First-principles data

Crystal	System	Functional	Remark	Result
gaseous SeF	name: selenium monofluoride	r2SCAN-D4//ωB97X-D3(BJ)	this method's mean absolute error is over its lab check's limit	adiabatic electron affinity 2.17 eV
gaseous AlCl2(dmp)	name: dichloro(3-dimethylaminopropyl)aluminium	ωB97M-V//ωB97X-D3(BJ)	not checked against measurements; the ion is at best metastable; a dipole-bound anion wouldn't show in this basis	adiabatic electron affinity -0.67 eV
gaseous HfCp(NH2)3	name: triamido(cyclopentadienyl)hafnium	ωB97M-V//ωB97X-D3(BJ)	not checked against measurements; the ion is at best metastable	adiabatic electron affinity -0.84 eV; anion vertical detachment energy 0.31 eV
gaseous CH3SiCl2SiCl2CH2	-	ωB97M-V//ωB97X-D3(BJ)	not checked against measurements	adiabatic electron affinity 2.31 eV
gaseous SnH3(OMe)	name: trihydrido(methoxo)tin	r2SCAN-D4//ωB97X-D3(BJ)	not checked against measurements; the ion is at best metastable	adiabatic electron affinity 0.19 eV; anion vertical detachment energy 1.61 eV
gaseous Nb(NtBu)Cl2	name: (tert-butylimido)dichloroniobium	PBE0-D3(BJ)//ωB97X-D3(BJ)	not checked against measurements; a ground state's spin is unsure	adiabatic electron affinity 1.64 eV; anion vertical detachment energy 1.94 eV
gaseous YCl(OiPr)	name: chloro(isopropoxo)yttrium	ωB97M-V//ωB97X-D3(BJ)	not checked against measurements	adiabatic electron affinity 1.13 eV
gaseous Zn(dmae)2	name: bis(2-dimethylaminoethoxo)zinc	PBE0-D3(BJ)//ωB97X-D3(BJ)	not checked against measurements; the ion is at best metastable; a dipole-bound anion wouldn't show in this basis	adiabatic electron affinity -0.44 eV